Simulation summary

[r2SCAN meta-GGA] amorphous InGaZnO4 of low density (4.75 g/cm³), O atom (bonded to 2 In and 1 Zn; 3.92 Å from the defect) at interstitial H (charge -1; as a hydroxyl; nearest metals Ga at 2.3 Å, In at 2.6 Å, Zn at 3.0 Å, Ga at 3.1 Å and In at 3.1 Å) (remark: such values missed their lab check; a learned potential made the glass; metals trap two of the electrons, and in HSE06 such forms are almost never as stable as charge +1): ¹⁷O quadrupole coupling C_Q (eQV_zz/h) = 4.95 MHz, electric field gradient asymmetry parameter = 0.31
[LAK on r2SCAN geometries] amorphous In-Ga oxide (In:Ga = 1:1), O atom (bonded to 2 In and 2 Ga; to 1 In and 2 Ga without the defect; 2.60 Å from the defect) at interstitial H (charge +1; as a hydroxyl; nearest metals In at 2.6 Å, Ga at 2.8 Å, In at 2.8 Å, Ga at 3.0 Å and Ga at 3.0 Å) (remark: such values missed their lab check; a learned potential made the glass): ¹⁷O quadrupole coupling C_Q (eQV_zz/h) = 3.77 MHz
[r2SCAN meta-GGA] amorphous indium gallium zinc oxide with an atomic ratio of In:Ga:Zn = 3:1:1, O atom (bonded to 1 In and 2 Ga; 3.65 Å from the defect) at interstitial H (charge -1; as a hydroxyl; nearest metals Zn at 2.3 Å, Zn at 2.5 Å, In at 2.5 Å, In at 2.8 Å and Ga at 3.0 Å) (remark: such values missed their lab check; a learned potential made the glass; metals trap two of the electrons, and in HSE06 such forms are almost never as stable as charge +1; includes a lasting rearrangement of the glass): ¹⁷O quadrupole coupling C_Q (eQV_zz/h) = 4.02 MHz, electric field gradient asymmetry parameter = 0.46
[HSE06 on r2SCAN geometries] amorphous indium gallium zinc oxide with an atomic ratio of In:Ga:Zn = 4:2:3, O atom (bonded to 2 In and 1 Ga; 2.74 Å from the defect) at an O vacancy holding one H (charge -1; as H on metal; the missing O was bonded to 1 In, 1 Ga and 2 Zn; nearest metals In at 1.4 Å, In at 2.1 Å, In at 2.1 Å, Zn at 3.0 Å and Ga at 3.4 Å) (remark: such values missed their lab check; a learned potential made the glass; metals trap two of the electrons, and in HSE06 such forms are almost never as stable as charge +1): ¹⁷O quadrupole coupling C_Q (eQV_zz/h) = 5.04 MHz
[r2SCAN meta-GGA] amorphous indium gallium zinc oxide with an atomic ratio of In:Ga:Zn = 2:3:1, O atom (bonded to 3 Ga; 3.73 Å from the defect) at an O vacancy (charge +2; the missing O was bonded to 1 In and 2 Ga; nearest metals Ga at 2.2 Å, In at 2.3 Å, Ga at 2.4 Å, Ga at 3.4 Å and Zn at 3.5 Å) (remark: such values missed their lab check; a learned potential made the glass): ¹⁷O quadrupole coupling C_Q (eQV_zz/h) = 4.89 MHz, electric field gradient asymmetry parameter = 0.33
[LAK on r2SCAN geometries] amorphous indium gallium zinc oxide with an atomic ratio of In:Ga:Zn = 1:1:4, O atom (bonded to 2 In and 2 Zn at 1.99 to 2.17 Å), defect-free, quenched sample 4 (remark: such values missed their lab check; a learned potential made the glass): ¹⁷O quadrupole coupling C_Q (eQV_zz/h) = 2.32 MHz
[LAK on r2SCAN geometries] amorphous gallium-zinc oxide (2:1 Ga:Zn), O atom (bonded to 2 Ga and 1 Zn; 3.53 Å from the defect) at an O vacancy holding two H (charge +2; as one H on metal and a hydroxyl; the missing O was bonded to 3 Ga; nearest metals Ga at 1.6 Å, Ga at 2.0 Å, Ga at 2.7 Å, Ga at 3.4 Å and Ga at 3.4 Å) (remark: such values missed their lab check; a learned potential made the glass; includes a lasting rearrangement of the glass): ¹⁷O quadrupole coupling C_Q (eQV_zz/h) = 4.35 MHz
[LAK on r2SCAN geometries] amorphous indium gallium zinc oxide with an atomic ratio of In:Ga:Zn = 5:1:6, O atom (neighbours Ga at 1.91 Å (which has 3 O), Zn at 1.96 Å (4 O), Zn at 2.02 Å (4 O), Zn at 2.05 Å (4 O); 2.48 Å from the defect) at an O vacancy (charge 0; the missing O was bonded to 1 In, 1 Ga and 2 Zn; nearest metals Ga at 1.5 Å, In at 2.0 Å, Zn at 2.1 Å, Zn at 2.8 Å and Zn at 2.9 Å) (remark: such values missed their lab check; a learned potential made the glass): ¹⁷O quadrupole coupling C_Q (eQV_zz/h) = -0.92 MHz, electric field gradient asymmetry parameter = 0.78
[LAK on r2SCAN geometries] amorphous In-Zn oxide (In:Zn = 1:3), O atom (bonded to 1 In and 3 Zn; to 1 In and 2 Zn without the defect; 3.77 Å from the defect) at interstitial H (charge -1; as a hydroxyl; nearest metals Zn at 2.4 Å, Zn at 2.4 Å, In at 2.5 Å, In at 2.6 Å and Zn at 3.4 Å) (remark: such values missed their lab check; a learned potential made the glass; it may ionize in a larger cell; metals trap two of the electrons, and in HSE06 such forms are almost never as stable as charge +1): ¹⁷O quadrupole coupling C_Q (eQV_zz/h) = -1.89 MHz
[r2SCAN meta-GGA] amorphous indium gallium zinc oxide with an atomic ratio of In:Ga:Zn = 1:3:6, O atom (bonded to 1 Ga and 2 Zn; 2.81 Å from the defect) at an O vacancy holding one H (charge +1; as H on metal; the missing O was bonded to 2 Ga and 2 Zn; nearest metals Ga at 1.9 Å, Zn at 2.1 Å, Zn at 2.5 Å, Ga at 3.0 Å and Zn at 3.1 Å) (remark: such values missed their lab check; a learned potential made the glass): ¹⁷O quadrupole coupling C_Q (eQV_zz/h) = 4.95 MHz, electric field gradient asymmetry parameter = 0.48
[HSE06 on r2SCAN geometries] amorphous indium gallium zinc oxide with an atomic ratio of In:Ga:Zn = 1:2:1, O atom (bonded to 3 Ga at 1.84 to 1.92 Å), defect-free, quenched sample 2 (remark: such values missed their lab check; a learned potential made the glass): ¹⁷O quadrupole coupling C_Q (eQV_zz/h) = 4.48 MHz
[LAK on r2SCAN geometries] amorphous In-Ga-Zn oxide (In:Ga:Zn = 1:3:2), O atom (bonded to 1 In, 1 Ga and 1 Zn; 2.99 Å from the defect) at an O vacancy (charge 0; the missing O was bonded to 1 In, 1 Ga and 2 Zn; nearest metals Ga at 1.5 Å, Zn at 1.5 Å, Zn at 2.3 Å, In at 2.7 Å and Ga at 3.4 Å) (remark: such values missed their lab check; a learned potential made the glass): ¹⁷O quadrupole coupling C_Q (eQV_zz/h) = 5.61 MHz
[LAK on r2SCAN geometries] amorphous indium gallium zinc oxide with an atomic ratio of In:Ga:Zn = 2:1:3, O atom (bonded to 3 In and 1 Zn; 2.84 Å from the defect) at an O vacancy holding two H (charge +2; as one H on metal and a hydroxyl; the missing O was bonded to 1 In and 2 Zn; nearest metals Zn at 1.9 Å, In at 2.2 Å, Zn at 2.4 Å, In at 3.1 Å and Zn at 3.6 Å) (remark: such values missed their lab check; a learned potential made the glass): ¹⁷O quadrupole coupling C_Q (eQV_zz/h) = 1.92 MHz
[r2SCAN meta-GGA] amorphous indium-gallium oxide (1:5 In:Ga), O atom (bonded to 3 Ga at 1.87 to 1.98 Å) (the lower in coupling of 2 such), defect-free, quenched sample 1 (remark: such values missed their lab check; a learned potential made the glass): ¹⁷O quadrupole coupling C_Q (eQV_zz/h) = 6.33 MHz, electric field gradient asymmetry parameter = 0.19
[LAK on r2SCAN geometries] amorphous indium gallium zinc oxide with an atomic ratio of In:Ga:Zn = 10:1:1, O atom (bonded to 4 In; 3.96 Å from the defect) at an O vacancy (charge 0; the missing O was bonded to 4 In; nearest metals In at 1.7 Å, In at 2.3 Å, In at 2.6 Å, In at 2.7 Å and Ga at 3.4 Å) (remark: such values missed their lab check; a learned potential made the glass; it may ionize in a larger cell; the sign means little, as η is near 1): ¹⁷O quadrupole coupling C_Q (eQV_zz/h) = 2.28 MHz
[HSE06 on r2SCAN geometries] amorphous indium gallium zinc oxide with an atomic ratio of In:Ga:Zn = 1:1:2, O atom (bonded to 1 In, 1 Ga and 1 Zn; 3.02 Å from the defect) at interstitial H (charge -1; as H on metal; nearest metals Zn at 1.7 Å, Zn at 1.8 Å, Ga at 2.2 Å, Zn at 2.9 Å and Zn at 3.1 Å) (remark: such values missed their lab check; a learned potential made the glass; usually not the lowest form at this charge; includes a lasting rearrangement of the glass): ¹⁷O quadrupole coupling C_Q (eQV_zz/h) = 5.50 MHz
[HSE06 on r2SCAN geometries] amorphous In-Zn oxide (In:Zn = 1:1), O atom (bonded to 3 In and 1 Zn; 2.79 Å from the defect) at an O vacancy (charge 0; the missing O was bonded to 3 In and 1 Zn; nearest metals In at 2.0 Å, In at 2.4 Å, Zn at 2.6 Å, In at 2.8 Å and Zn at 3.4 Å) (remark: such values missed their lab check; a learned potential made the glass): ¹⁷O quadrupole coupling C_Q (eQV_zz/h) = -3.02 MHz
[HSE06 on r2SCAN geometries] amorphous indium gallium zinc oxide with an atomic ratio of In:Ga:Zn = 3:1:2, O atom (bonded to 2 In, 1 Ga and 1 Zn; 2.92 Å from the defect) at interstitial H (charge -1; as a hydroxyl; nearest metals In at 2.7 Å, In at 2.8 Å, In at 2.8 Å, Ga at 2.9 Å and Zn at 3.3 Å) (remark: such values missed their lab check; a learned potential made the glass; it may ionize in a larger cell; metals trap two of the electrons, and in HSE06 such forms are almost never as stable as charge +1): ¹⁷O quadrupole coupling C_Q (eQV_zz/h) = -2.61 MHz
[r2SCAN meta-GGA] amorphous In-Zn oxide (In:Zn = 5:1), O atom (bonded to 4 In and 1 Zn; 2.96 Å from the defect) at interstitial H (charge +1; as a hydroxyl; nearest metals In at 2.4 Å, Zn at 2.5 Å, In at 2.6 Å, Zn at 2.9 Å and In at 3.2 Å) (remark: such values missed their lab check; a learned potential made the glass): ¹⁷O quadrupole coupling C_Q (eQV_zz/h) = 1.12 MHz, electric field gradient asymmetry parameter = 0.49
[r2SCAN meta-GGA] amorphous indium gallium zinc oxide with an atomic ratio of In:Ga:Zn = 5:1:3, O atom (bonded to 3 In; 3.85 Å from the defect) at an O vacancy (charge +2; the missing O was bonded to 3 In; nearest metals In at 2.3 Å, In at 2.6 Å, In at 2.6 Å, Zn at 2.9 Å and In at 2.9 Å) (remark: such values missed their lab check; a learned potential made the glass): ¹⁷O quadrupole coupling C_Q (eQV_zz/h) = 6.45 MHz, electric field gradient asymmetry parameter = 0.19
[LAK on r2SCAN geometries] amorphous indium gallium zinc oxide with an atomic ratio of In:Ga:Zn = 3:2:1, O atom (bonded to 2 In and 1 Ga; to 2 In and 2 Ga without the defect; 2.56 Å from the defect) at an O vacancy (charge +2; the missing O was bonded to 4 In; nearest metals In at 2.4 Å, In at 2.6 Å, In at 2.6 Å, In at 2.7 Å and Ga at 3.8 Å) (remark: such values missed their lab check; a learned potential made the glass): ¹⁷O quadrupole coupling C_Q (eQV_zz/h) = 4.31 MHz
[HSE06 on r2SCAN geometries] amorphous indium gallium zinc oxide with an atomic ratio of In:Ga:Zn = 2:2:1, O atom (bonded to 1 In, 1 Ga and 1 Zn at 1.86 to 2.09 Å), defect-free, quenched sample 2 (remark: such values missed their lab check; a learned potential made the glass; the sign means little, as η is near 1): ¹⁷O quadrupole coupling C_Q (eQV_zz/h) = -3.67 MHz
[LAK on r2SCAN geometries] amorphous indium-zinc oxide (2:1 In:Zn), O atom (bonded to 4 In at 2.14 to 2.28 Å) (the highest in coupling of 3 such), defect-free, quenched sample 1 (remark: such values missed their lab check; a learned potential made the glass): ¹⁷O quadrupole coupling C_Q (eQV_zz/h) = 2.89 MHz
[HSE06 on r2SCAN geometries] amorphous form of In2O3, O atom (bonded to 3 In; 3.96 Å from the defect) at interstitial H (charge -1; as H on metal; nearest metals In at 2.0 Å, In at 2.0 Å, In at 2.6 Å, In at 2.8 Å and In at 3.4 Å) (remark: such values missed their lab check; a learned potential made the glass; usually not the lowest form at this charge): ¹⁷O quadrupole coupling C_Q (eQV_zz/h) = 3.82 MHz
[r2SCAN with semicore states] amorphous indium-gallium oxide (3:1 In:Ga), O atom (bonded to 3 In and 1 Ga at 1.98 to 2.26 Å), defect-free, quenched sample 4 (remark: such values missed their lab check; a learned potential made the glass): ¹⁷O quadrupole coupling C_Q (eQV_zz/h) = 2.12 MHz
[LAK on r2SCAN geometries] amorphous indium gallium zinc oxide with an atomic ratio of In:Ga:Zn = 2:1:1, O atom (bonded to 1 Ga and 2 Zn; 3.04 Å from the defect) at an O vacancy holding two H (charge +2; as one H on metal and a hydroxyl; the missing O was bonded to 2 Ga and 1 Zn; nearest metals Ga at 1.8 Å, Ga at 1.9 Å, Zn at 2.1 Å, Ga at 2.5 Å and Ga at 3.7 Å) (remark: such values missed their lab check; a learned potential made the glass): ¹⁷O quadrupole coupling C_Q (eQV_zz/h) = 5.03 MHz
[LAK on r2SCAN geometries] amorphous gallium-zinc oxide (5:1 Ga:Zn), O atom (bonded to 2 Ga and 1 Zn; 3.28 Å from the defect) at an O vacancy (charge +2; the missing O was bonded to 3 Ga; nearest metals Ga at 2.3 Å, Ga at 2.3 Å, Ga at 2.6 Å, Ga at 2.8 Å and Ga at 3.5 Å) (remark: such values missed their lab check; a learned potential made the glass): ¹⁷O quadrupole coupling C_Q (eQV_zz/h) = 4.57 MHz
[LAK on r2SCAN geometries] amorphous indium gallium zinc oxide with an atomic ratio of In:Ga:Zn = 2:1:2, O atom (bonded to 2 In and 1 Zn at 1.99 to 2.08 Å), defect-free, quenched sample 3 (remark: such values missed their lab check; a learned potential made the glass): ¹⁷O quadrupole coupling C_Q (eQV_zz/h) = 4.13 MHz
[r2SCAN meta-GGA] amorphous form of Ga2O3, O atom (bonded to 3 Ga; 3.67 Å from the defect) at interstitial H (charge +1; as a hydroxyl; nearest metals Ga at 2.4 Å, Ga at 2.5 Å, Ga at 2.7 Å, Ga at 3.1 Å and Ga at 3.3 Å) (remark: such values missed their lab check; a learned potential made the glass; includes a lasting rearrangement of the glass): ¹⁷O quadrupole coupling C_Q (eQV_zz/h) = -4.43 MHz, electric field gradient asymmetry parameter = 0.84
[LAK on r2SCAN geometries] amorphous indium-gallium oxide (1:2 In:Ga), O atom (bonded to 2 In and 2 Ga at 1.90 to 2.27 Å), defect-free, quenched sample 2 (remark: such values missed their lab check; a learned potential made the glass): ¹⁷O quadrupole coupling C_Q (eQV_zz/h) = -2.44 MHz